Simulation summary

crystal  space group  theory  remark  result
C6H10Cl2Cu2N2O2  C2/c  r2SCAN+rVV10  elastically unstable  elastic constant (C11) 36.3 GPa; elastic constant (C12) 13.3 GPa; elastic constant (C13) 12.3 GPa; elastic constant (C22) 23.0 GPa; elastic constant (C23) 4.5 GPa; elastic constant (C33) 27.4 GPa
Cu₄AgAl₃  Pmma  r2SCAN  -  unscreened plasma energy of free electrons 6.28 eV; least unscreened plasma energy over polarisations 5.46 eV; lowest plasmon 15.54 eV; plasmonic quality −ε1/ε2 at 633 nm 0.10; sunlight absorbed by an opaque piece 30 %; daylight through a 10 nm film 19 %